Computed values

| formula | symmetry | theory | result |
|---|---|---|---|
| Ag2La | Imma | PBE | heat of formation -0.31 eV/atom |
| ZrIr2 | Fd-3m | r2SCAN | mass per unit volume 15.69 g/cm^3; energy relative to competing phases 117 meV atom⁻¹; E_coh 7.39 eV/atom; electronic DOS g(E_F) 0.88 per eV per atom |